First-principles data

Calculations on Hf2WNb2N5 (space group Immm) with SevenNet-0 (machine-learned potential) yield an E_f of -1.07 eV/atom. Calculations on stannite Cu2ZnSiTe4 (space group I-42m) with PBEsol yield an E_f of -0.14 eV/atom. Calculations on MgZrIr6Si4 (space group P6/mmm) with PBE yield an E_f of -0.56 eV/atom. Calculations on CdSnO2 (space group P21/m) with vdW-DF-cx yield an E_f of -1.18 eV/atom. With PBE, we obtain for ordered PbS0.5Se0.5 (space group R-3m) an E_f of -0.55 eV/atom. With PBE, we obtain for Cu2NCl (space group C2) (remark: doubtful: it includes the strain energy of another functional's geometry) an E_f of 0.36 eV/atom. Calculations on Li2CaMgP2O8 (space group P-3) with SevenNet-0 (machine-learned potential) yield an E_f of -2.64 eV/atom. Calculations on AlB4N3Sb2 (space group Cm) with r2SCAN (remark: doubtful: it includes the strain energy of another functional's geometry) yield an E_f of 0.02 eV/atom. With PBE, we obtain for EuSrO2 (space group P4/mmm) an E_f of -2.73 eV/atom. Calculations on Fe2PI (space group R-3m) with MACE-MPA-0 (machine-learned potential) yield an E_f of 0.03 eV/atom. With vdW-DF2, we obtain for Pb3Si3N8 (space group P-6) (remark: doubtful: it includes the strain energy of another functional's geometry) an E_f of 0.19 eV/atom. Calculations on Zn2Ta2O7 (space group C2/m) with PBEsol (remark: doubtful: it includes the strain energy of another functional's geometry) yield an E_f of -2.25 eV/atom.